{"formula": "Ru(dmpd)2 adsorbed on Ru(0001)", "case": "dmpd: 2,4-dimethylpentadienyl", "xc": "rev-vdW-DF2", "shortest adsorbate-to-substrate C–Ru bond distance [Å]": 2.23, "shortest adsorbate-to-substrate H–Ru bond distance [Å]": 1.97, "maximum C–H bond distance in the adsorbate [Å]": 1.15, "maximum Ru–C bond distance in the adsorbate [Å]": 2.47, "d_max(C-C) within the adsorbate [Å]": 1.51, "internal Ru-H bond length of the adsorbate [Å]": 1.99}